First-principles data

compound & symmetry & system & functional & remark & vacuum work function [eV] \\
\hline
CrNi$_{5}$ & P4/mmm & (101) surface, d$_{slab}$ = 9.5 Å & HSE & doubtful & 4.1 \\
rhombohedral Pd$_4$Sc$_2$LaMg & R-3m, #166 & (11-20) slab, thickness t = 11.4 Å & r²SCAN & - & 3.6 \\
SrMgAu5 & I-4m2 & (100) surface, 14.3 Å film & vdW-DF-cx & - & 4.5 \\
PdNi$_{2}$B & Cmcm & (001) surface, d$_{slab}$ = 6.6 Å & HSE & - & 4.2 \\
SrZn2As2 & - & (100) film, about 8 Å thick (on the ordered crystal's own axes), with Sb for the outermost As & SG4 & - & 3.6 \\
Ti3Cu & P4/mmm & (110) surface, 6.1 Å film & SOGGA & - & 3.9 \\
La$_{4}$RhPd & P4/mcc & (101) surface, d$_{slab}$ = 7.1 Å & r2SCAN+SOC & - & 2.7 \\
Ba4Mg3Ag & P4/mmm & (110) surface, 5.9 Å film & GGA-PBEsol & - & 2.3 \\
CoNi2Cu & P4/mmm & (110) surface, 3.5 Å film & GGA-PBEsol & - & 5.0 \\
AgCu$_{2}$Al$_{2}$ & P4/mbm & (100) surface, d$_{slab}$ = 10.7 Å & r²SCAN & - & 4.5 \\
CaRuCoSi$_{2}$ & I$\bar{4}$m2 & (100) surface, d$_{slab}$ = 12.0 Å & BLYP & - & 3.9 \\
Co$_{2}$PtNi$_{2}$ & - & film, in (001) orientation,, ~8 Å slab cut parallel to {110} of the tetragonal parent structure, with Pd occupying the outermost Co sites & HSE & doubtful & 4.2 \\
Pd$_{2}$Al & - & film, in (001) orientation,, approximately 15 Å thick, with Au on the outermost Pd sites & DFT-LDA & - & 5.2 \\
AgAl$_{6}$ & I4/mmm & (001) surface, d$_{slab}$ = 13.7 Å & HSE & doubtful & 4.3 \\
Sc3AsSe2 & C2/m & (010) surface, 5.7 Å film & GGA-PBEsol & - & 3.6 \\
Nb$_{2}$RhAu$_{2}$ & Immm & (110) surface, d$_{slab}$ = 9.3 Å & HSE & - & 4.8 \\